DFT results

RuCo3 [P-6m2], (11-20) surface, 5.1 Å film; optPBE-vdW; net spin moment 1.3 μB per atom